Calculated properties

With r2SCAN, we obtain for Ti2Nb2Co5Ni (#123) a total magnetic moment per atom of 0.55 μB/atom.
With LDA, we obtain for Fe2Co3Ag3 (#99) (+0.75% uniaxial deformation along [001]) a total magnetic moment per atom of 1.23 μB/atom.
With r2SCAN, we obtain for Cs2Cr4O9 (#84) a total magnetic moment per atom of 0.53 μB/atom.
With LDA+U, we obtain for SrTi2B2O7 (R32) (+3% uniaxial strain along [11-20], other dimensions held) a total magnetic moment per atom of 0.17 μB/atom.
With r2SCAN, we obtain for Cs2Tl3VO4 (Ibam) a total magnetic moment per atom of 0.00 μB/atom.
With AM05, we obtain for manganese nickel nitride (#115) a total magnetic moment per atom of 0.00 μB/atom.
Calculations on Mn4O3S3 (#155) (under biaxial strain of +3% in the (0001) plane) with PBE+D2 yield a total magnetic moment per atom of 0.00 μB/atom.
With LAK, we obtain for CoNiAl2 (#123) (under biaxial strain of -3.6% in the (110) plane) a total magnetic moment per atom of 0.31 μB/atom.
Calculations on VPd3Ni2SiGe2 (#6) (under biaxial strain of -1.2% in the (001) plane) with PBEsol yield a total magnetic moment per atom of 0.15 μB/atom.
Calculations on TiCo2Al2 (#139) (under biaxial strain of +2% in the (001) plane) with PBE yield a total magnetic moment per atom of 0.52 μB/atom.
Calculations on Sc2CoFeO6 (#146) with RPBE yield a total magnetic moment per atom of 0.10 μB/atom.
Calculations on Ag7MnAs4 (#111) with PBE yield a total magnetic moment per atom of 0.25 μB/atom.